At the PBEsol on HSE06 geometries level, interstitial O (charge 0; 6.2 Å into the amorphous InGaZnO4 from the interface; nearest its centre are O at 0.0 Å, Zn at 1.9 Å and Zn at 2.0 Å) in a stack of amorphous SiO2 on amorphous InGaZnO4 (remark: atoms' shifts narrowly missed their lab check; one small model of the interface; includes a wider rearrangement of the stack; atoms move off their sites) shows an initial-state Zn 2p XPS shift produced by the defect at a single atomic site 1.9 Å from its center of -0.12 eV, an initial-state Zn 2p XPS shift produced by the defect at a single atomic site 2.0 Å from its center of -0.06 eV, an initial-state In 3d XPS shift produced by the defect at a single atomic site 2.1 Å from its center of -0.02 eV, an initial-state In 3d XPS shift produced by the defect at a single atomic site 2.2 Å from its center of -0.07 eV, an initial-state O 1s XPS shift produced by the defect at a single atomic site 2.7 Å from its center of -0.02 eV and an initial-state O 1s XPS shift produced by the defect at a single atomic site 2.8 Å from its center of -0.01 eV.